First-principles data

Compound  Space group  Case  Method  Remark  Result
monoclinic gallium germanium telluride (GaGeTe)  C2/m  +2.25% uniaxial strain along [100], other dimensions held  rVV10  doubtful: it relaxed to a cell whose proportions differ from the given one's by over 8%  lowest zone-centre optic mode frequency (negative when imaginary) 37.23 cm⁻¹
L21 Co2FeAl  -  -3% biaxial strain in the (001) plane, other dimensions held  HSE06  -  lowest zone-centre optic mode frequency (negative when imaginary) 263.0 cm⁻¹
orthorhombic mercury(II) selenide (HgSe)  Pnma  -0.75% biaxial strain in the (100) plane  rVV10  -  lowest zone-centre optic mode frequency (negative when imaginary) 16.28 cm⁻¹
Cd2HgS2Te  Imm2  -  PBEsol  -  lowest zone-centre optic mode frequency (negative when imaginary) 21.92 cm⁻¹; directionally averaged lattice thermal conductivity κL at 300 K 1.385 W/(m·K); average lattice thermal conductivity of the isotopically pure crystal at 300 K 1.398 W/(m·K)
hexagonal V4GaSnC2  P-6m2  on the lattice of V4GaGeC2  PET-OMat-S (machine-learned potential)  -  lowest zone-centre optic mode frequency (negative when imaginary) 94.94 cm⁻¹
rhombohedral CdAl4As4S  R3m  +1% biaxial strain in the (10-10) plane  PBEsol  -  lowest zone-centre optic mode frequency (negative when imaginary) 40.40 cm⁻¹
TiSiC2  R3m  -  PET-OMAD-S (machine-learned potential)  -  lowest zone-centre optic mode frequency (negative when imaginary) 159.0 cm⁻¹
monoclinic Ag2Sc2S3Se  C2  +2% biaxial strain in the (001) plane, other dimensions held  r2SCAN  -  lowest zone-centre optic mode frequency (negative when imaginary) 34.22 cm⁻¹; ε∞ (isotropic average) 5.877; n∞ (orientational average) 2.424
HHgCl3  P-1  at 1.5 GPa  HSE06+D3  -  lowest zone-centre optic mode frequency (negative when imaginary) 22.26 cm⁻¹
tetragonal AuInS2  P4_2/m  -  MACE-MPA-0 (machine-learned potential)  -  lowest zone-centre optic mode frequency (negative when imaginary) 48.03 cm⁻¹
rhombohedral Au4SiP  R-3m  -  PBEsol  -  lowest zone-centre optic mode frequency (negative when imaginary) 42.13 cm⁻¹; phonon-limited in-plane resistivity ρab at 300 K 22.53 μΩ cm; c-axis ρe-ph at 300 K 27.49 μΩ cm; electron-phonon coupling constant λ 0.812; electron mean free path at 300 K 4.423 nm
AgMg2GaO4  I-42m  +2.25% shear strain between [001] and [100]  PET-OMAD-S (machine-learned potential)  -  lowest zone-centre optic mode frequency (negative when imaginary) 80.64 cm⁻¹